According to rev-vdW-DF2, a neutral La vacancy (site 3 of 5) in tetragonal La₁₄YAl (P4/mmm, tetragonal) (32-atom cell) has a N(E) within ~0.4 eV of E_F of 1.476 states/eV per atom. According to PBEsol, hexagonal MgGdIn (P6̄2m, hexagonal) (remark: doubtful: the average over energy may be far from the value at the Fermi level itself, and can even change the other way) has a N(E) within ~0.4 eV of E_F of 1.378 states/eV per atom and a spin polarization ratio near the Fermi energy of -69.99 %. At the PBEsol level, Ga on the Sn site in tetragonal Ag₆SnSb (P4/mmm, tetragonal) (1 in 4) shows a N(E) within ~0.4 eV of E_F of 0.289 states/eV per atom. At the HSE12 level, rhombohedral HfTaVC₂ (R3m, rhombohedral) shows a N(E) within ~0.4 eV of E_F of 0.331 states/eV per atom. According to r2SCAN, a neutral Ga vacancy (4-fold site) in Ca2InGa3Al4 (P-4m2) (40-atom cell) has a N(E) within ~0.4 eV of E_F of 0.256 states/eV per atom. At the optB88-vdW level, Cl on the S site (next to 2 Cu and 2 Fe) in orthorhombic CuFe₂S₃ (Pnma, orthorhombic) (1 in 12) (remark: doubtful: the run may have ended in a false, metastable or unconverged electronic or spin state) shows a N(E) within ~0.4 eV of E_F of 0.718 states/eV per atom. At the PBEsol level, tetragonal Ag₂CuAl (P4mm, tetragonal) shows a N(E) within ~0.4 eV of E_F of 0.251 states/eV per atom. According to r2SCAN+D3(BJ), orthorhombic BaNb₆AgO₉ (I2₁2₁2₁, orthorhombic) (far pair) has a N(E) within ~0.4 eV of E_F of 0.324 states/eV per atom and an energy of the pair relative to the two isolated defects of 0.069 eV.